Simulation summary

Within GFN1-xTB (tight binding), ordered In₀.₂₅Ga₀.₇₅N in P3m1 (-0.8% [0001] uniaxial strain) is found to have an elastic strain energy of 0.451 meV atom⁻¹ and a uniaxial stress (tension positive) of -1.298 GPa. ordered WS₁.₅Se₀.₅ in P3m1 was studied in HSE06@PBE, where its calculated band gap equals 1.28 eV. Within r2SCAN, MgNaBO₃ in C2/c is found to have a ΔE_f of -2.66 eV atom⁻¹. BeCl₂ in Fm-3m was studied in PBE+D3 (remark: without LO-TO splitting), where its highest-frequency Γ mode without LO–TO splitting equals 220 cm⁻¹.